Simulation summary

Compound & Symmetry & Case & Functional & Remark & Energy of substitution [eV] \\
\hline
tantalum disulfide (TaS$_2$) & R-3m & substitutional gallium on the tantalum site ($\mathrm{Ga_{Ta}}$), 1/8 substitution & GAM & doubtful: it includes the strain energy of another functional's geometry & 1.3 \\
L21 AlAu$_2$Sc & - & substitutional gallium on the aluminum site ($\mathrm{Ga_{Al}}$), 1/8 substitution & r2SCAN+rVV10 & - & 0.3 \\
ordered InAs$_{0.25}$Sb$_{0.75}$ & P-1 & substitutional sulfur on the arsenic site ($\mathrm{S_{As}}$), 1/4 substitution & GAM & doubtful: it includes the strain energy of another functional's geometry & -1.1 \\
HgS$_2$TeZn$_2$ & P3m1 & substitutional selenium on the tellurium site ($\mathrm{Se_{Te}}$) (next to 4 Zn), 1/8 substitution & DFT-r2SCAN & - & -0.8 \\
Sn2Ge2Si3 & Cm & Ga substituting for Si (site 4 of 6), 1 in 18 & PET-OMAD-S+D3(BJ) (machine-learned potential) & - & 0.0 \\
L21 AlCo$_2$Ta & - & substitutional niobium on the aluminum site ($\mathrm{Nb_{Al}}$), 1/8 substitution & DFT (LDA) & doubtful: it includes the strain energy of another functional's geometry & 2.4 \\
BFS & P2$_1$/m & substitutional bromine on the sulfur site ($\mathrm{Br_{S}}$), 1/16 substitution & HSE06+D3(BJ) & doubtful: it includes the strain energy of another functional's geometry & 2.6 \\
Ge$_2$LaO$_8$Ta & I-4 & substitutional indium on the germanium site ($\mathrm{In_{Ge}}$) (site 1 of 2), 1/4 substitution & DFT-HSE06 & doubtful: it includes the strain energy of another functional's geometry & 1.4 \\
AgSe2NbO7 & Cmcm & Te substituting for Se, 1 in 8 & PET-OMat-S+D3(BJ) (machine-learned potential) & - & -0.9 \\
Ba$_3$LaO$_9$Sn$_2$ & P-3m1 & substitutional gallium on the tin site ($\mathrm{Ga_{Sn}}$), 1/4 substitution & vdW-DF2 & doubtful: it includes the strain energy of another functional's geometry & 1.4 \\
C$_2$HgIKN$_2$ & Cmcm & substitutional indium on the mercury site ($\mathrm{In_{Hg}}$), 1/6 substitution & SOGGA11 & doubtful: it includes the strain energy of another functional's geometry & 1.2 \\
Ni$_7$Ti & Fm-3m & substitutional manganese on the titanium site ($\mathrm{Mn_{Ti}}$), 1/4 substitution & SevenNet-l3i5 (machine-learned potential) & - & 1.7 \\